Relaxed structures from a DFT study of one Ne atom on free-standing graphene with a divacancy whose 4 rim atoms each carry one H

They can include metastable forms, forms that only their symmetry keeps from distorting, and reference structures, such as a clean host or a free molecule. Many lattices were held, and may come from another functional. Learned potentials proposed many of the starting structures, and made any amorphous part.

A sheet (70 C, 4 H and 1 Ne atoms), relaxed in r2SCAN+rVV10:
75
Lattice="14.7365 0 0 -7.3683 12.7622 0 0 0 14" pbc="T T F"
H 13.702 0.142 4.169
H -6.728 11.936 4.162
C 7.984 10.896 4.443
C 5.445 12.362 4.448
C 6.758 10.246 4.501
C 5.495 10.976 4.502
C 6.748 8.841 4.726
C 4.283 10.265 4.727
C 11.669 0.34 4.786
C 5.521 8.139 4.825
C 7.98 8.143 4.824
C 4.288 8.851 4.825
C -5.539 10.275 4.78
C 3.063 10.982 4.826
C 5.526 6.73 4.941
C 7.984 6.724 4.925
C 3.066 8.151 4.941
C 9.206 8.853 4.865
C 1.832 10.276 4.925
C 3.065 12.399 4.869
C 9.211 0.349 4.976
C 9.221 1.764 5
C 11.689 1.759 5.037
C 7.994 2.476 5.037
C 10.463 2.467 5.037
C 7.99 3.895 5.035
C 6.763 4.603 5.035
C 9.221 4.601 5.034
C 4.298 6.026 5.034
C 6.759 6.02 4.963
C 9.214 6.019 4.992
C 3.07 6.735 5.034
C 10.439 6.733 5.008
C -4.303 8.152 4.973
C -1.852 8.16 5.035
C 0.605 8.158 5.034
C -3.082 8.868 4.997
C -0.622 8.866 5.034
C 1.835 8.863 4.963
C -3.095 10.295 5.032
C -0.625 10.285 5.032
C -4.321 11.002 5.031
C 0.606 10.989 4.992
C 0.612 12.406 5.009
C 6.757 0.355 5.06
C 6.762 1.772 5.077
C 5.536 2.485 5.144
C 5.533 3.898 5.105
C 10.45 3.893 5.072
C 4.303 4.611 5.128
C 11.671 4.609 5.096
C -3.071 6.029 5.06
C -0.615 6.037 5.144
C 1.842 6.031 5.127
C -1.846 6.742 5.076
C 0.61 6.741 5.105
C -1.853 10.997 5.069
C -1.843 12.412 5.094
C 4.304 0.362 5.2
C 4.306 1.779 5.243
C -1.838 3.908 5.203
C 3.08 3.91 5.244
C -0.612 4.618 5.244
C 1.847 4.622 5.244
C 3.085 2.497 5.341
C 12.908 2.486 5.288
C 0.62 3.92 5.342
C -4.3 12.421 5.283
C 1.923 0.399 5.619
C 1.874 1.786 5.566
C -0.616 1.865 5.625
C 0.61 2.515 5.567
H 14.096 0.825 5.906
H -6.334 12.619 5.896
Ne 4.974 11.649 9.838

A sheet (70 C, 4 H and 1 Ne atoms), relaxed in r2SCAN+rVV10:
75
Lattice="14.7365 0 0 -7.3683 12.7622 0 0 0 14" pbc="T T F"
H 13.701 0.14 5.327
H -6.729 11.935 5.328
C 7.983 10.894 5.608
C 5.444 12.361 5.607
C 6.757 10.244 5.662
C 5.494 10.974 5.662
C 11.668 0.338 5.947
C 6.747 8.84 5.889
C -5.541 10.274 5.947
C 4.282 10.263 5.889
C 5.52 8.137 5.988
C 7.979 8.142 5.989
C 4.287 8.849 5.988
C 9.205 8.852 6.032
C 3.062 10.98 5.989
C 3.064 12.398 6.031
C 9.211 0.348 6.14
C 6.758 6.019 6.128
C 5.525 6.728 6.105
C 7.983 6.723 6.09
C 3.065 8.149 6.105
C -4.304 8.15 6.14
C 1.834 8.861 6.128
C 1.831 10.274 6.09
C 6.756 0.353 6.227
C 6.761 1.771 6.243
C 9.22 1.763 6.164
C 11.689 1.757 6.199
C 7.993 2.474 6.202
C 10.462 2.465 6.2
C 7.989 3.893 6.2
C 10.449 3.892 6.237
C 6.762 4.601 6.2
C 9.22 4.599 6.199
C -3.072 6.027 6.227
C 4.297 6.025 6.2
C 9.213 6.018 6.158
C -1.847 6.741 6.244
C 3.069 6.733 6.2
C 10.438 6.731 6.175
C -1.853 8.159 6.203
C 0.604 8.156 6.2
C -3.083 8.866 6.165
C -0.623 8.865 6.201
C -3.096 10.293 6.2
C -0.626 10.284 6.199
C -4.322 11.001 6.199
C -1.854 10.995 6.237
C 0.605 10.987 6.158
C 0.611 12.405 6.174
C 5.535 2.483 6.311
C 5.533 3.897 6.272
C 4.301 4.609 6.294
C 11.67 4.608 6.261
C -0.617 6.035 6.311
C 1.841 6.029 6.294
C 0.609 6.739 6.272
C -1.844 12.41 6.261
C 4.303 0.36 6.368
C 4.305 1.778 6.411
C -1.839 3.906 6.368
C 3.079 3.909 6.411
C -0.613 4.617 6.411
C 1.846 4.62 6.411
C 3.084 2.495 6.509
C 12.907 2.485 6.45
C 0.619 3.918 6.509
C -4.301 12.42 6.451
C 1.872 1.784 6.733
C 0.609 2.513 6.733
C 1.922 0.397 6.787
C -0.617 1.863 6.786
H 14.096 0.821 7.063
H -6.336 12.618 7.064
Ne 6.59 11.435 8.673
